Simulation summary

crystal, symmetry, system, method, result
zircon gadolinium vanadate, -, -, r²SCAN+U, magnetic moment 0.00 μ_B/atom
tetragonal Co5TiSc4, "P4/mmm, no. 123", nonmagnetic calculation, r²SCAN+rVV10, volume 14.3 Å3/atom
tetragonal Cr3GeN(110) slab, "P-42_1m, no. 113", -, DFT-r2SCAN, surface formation energy 1.38 J/m²
tetragonal ordered GaSb0.5P0.5, "I-42d, no. 122", "face: (0 0 1), rich: Sb", r²SCAN+rVV10, surface energy of the most stable (001) termination in the Sb-rich limit 1.03 J/m²
orthorhombic Au3Zr(100) slab, "Pmmn, no. 59", -, DFT-r2SCAN, E_vac − EF 4.65 eV
rhombohedral Ga2SrBr6, "R3, no. 146", -, "derived from HSE06, and from the study of self-trapping (r²SCAN+rVV10, with the carrier's self-interaction removed), with any spin-orbit correction", "computed electron polaron level relative to the valence band maximum, with any spin-orbit correction to Eg 1.80 eV"
cubic OsPa, "Pm-3m, no. 221", neutral Os monovacancy, DFT-r2SCAN, vacancy-induced Δμ_tot 0.00 μB
orthorhombic ordered Mg0.4Cd0.6Se(100) slab, "Cmc2_1, no. 36", -, DFT-r2SCAN, surface formation energy 0.35 J/m²
monoclinic MoScO4, "C2/m, no. 12", -, DFT-r2SCAN, incompressibility 204 GPa
orthorhombic TiGeTe4, "Cmc2_1, no. 36", -, r²SCAN+D4, energy per unit area required to peel a layer from the bulk 18.8 meV Å⁻²; exfoliation energy E_exf (dispersion term omitted) 6.45 meV Å⁻²
tetragonal AlMg2AgTe4, "I-42m, no. 121", start: r²SCAN, G0W0@r²SCAN, G0W0-corrected r2SCAN minimum direct band gap 3.18 eV; minimum direct gap minus fundamental gap from G0W0 on top of r2SCAN 0.00 eV
rhombohedral VIn3O6, "R-3, no. 148", element: V, PBEsol+U+V (U and V by linear response), energy gap at the PBEsol+U+V level 1.43 eV
orthorhombic CdTlBr3, "Pnma, no. 62", -, DFT-r2SCAN, mass per unit volume 6.05 g/cm³; E_compound − E_competing phases -12 meV atom⁻¹; crystal binding energy relative to isolated atoms 2.47 eV/atom
Pr2AuP3, Pnma, (111) surface, RPBE, RPBE ΔE_ads(*H) -0.218 eV; RPBE-calculated adsorption energy E_ads for CO -0.41 eV; difference in adsorption energy (H minus CO) calculated with the RPBE functional 0.19 eV
orthorhombic La3Ge5, "Fdd2, no. 43", -, DFT-r2SCAN, volume 25.1 Å3/atom
cubic InCo3N, "Pm-3m, no. 221", -, DFT-r2SCAN, incompressibility 215 GPa